DFT results

Q: What does r²SCAN give for the Zr₄BN₃ (011̄8) surface in R3̄m, no. 166?
A: The surface energy γ is 1.49 J/m^2.

Task: estimate the HSEsol result for CuGa3As2Te2 in P-4m2.
Answer: calculated lowest direct bandgap 0.93 eV, calculated SOC-corrected band gap 0.75 eV, crystallographic density Dx 5.77 g/cm^3 and energy relative to the most stable decomposition products 16 meV/atom

Q: What does Boltzmann equation in r²SCAN+U give for LaMoO3 in Pnma (temperature: 300) (remark: without scattering by spins)?
A: The κl,avg at T = 300 K from r²SCAN+U is 5.25 W/m-K, the lattice thermal conductivity along the least conductive direction at 300 K (BTE, r2SCAN+U) is 5.05 W/m-K and the ratio of maximum to minimum directional lattice thermal conductivity at 300 K from the Boltzmann transport equation with r2SCAN+U is 1.07.

Task: estimate the HSE result for La₂O₂(O₂) in C2/m, no. 12.
Answer: κL along the highest-κL direction (BTE, HSE06, 300 K) 9.19 W/m-K and ΔκL/κL from natural to isotopically pure composition (HSE06, 300 K) 0.03 %

Task: estimate the HSE result for CdInAsS in Pmn2₁, no. 31.
Answer: calculated lowest direct bandgap 0.86 eV

Q: What does r²SCAN, static, by perturbation theory give for KAgGeF₆ in P312, no. 149?
A: The largest static nonlinear optical coefficient d for parallel polarisations is 0.15 pm/V and the static Kurtz–Perry effective NLO coefficient dKP is 0.1002 pm/V.

Task: estimate the HSE result for AgMg₂F₅ in Cmcm, no. 63.
Answer: calculated bandgap energy 4.34 eV

Task: estimate the r²SCAN result for the NaZn₂Al₄ (110) surface in Cmmm, no. 65.
Answer: surface energy γ 0.78 J/m^2

Task: estimate the r²SCAN result for NaIn(CO₃)₂ in R3̄, no. 148.
Answer: crystallographic density Dx 3.83 g/cm^3, energy relative to the most stable decomposition products -93 meV/atom and cohesive energy 5.31 eV per atom

Q: What does r²SCAN give for LiHg₂ in I4/mmm, no. 139?
A: The shear modulus is 12 GPa and the Young's modulus E is 33 GPa.

Task: estimate the r²SCAN result for Ti₄C₃N in R3̄m, no. 166.
Answer: dω/dP of the highest-frequency Γ-point mode 3.06 cm⁻¹ per GPa, Gruneisen parameter of the highest-frequency Gamma-point phonon 1.12, dω/dP of the highest Raman-active mode 3.12 cm⁻¹ per GPa, min. mode Gruneisen parameter at Γ (wavenumbers over 50 cm⁻¹) 1.12, bulk modulus B under hydrostatic conditions 271 GPa and ω_max(Γ) without LO-TO splitting 738 cm⁻¹

Task: estimate the isotropic Eliashberg theory in r²SCAN result for Cs₂K in I4/mmm, no. 139.
Answer: superconducting transition temperature from isotropic Eliashberg theory 0.0 K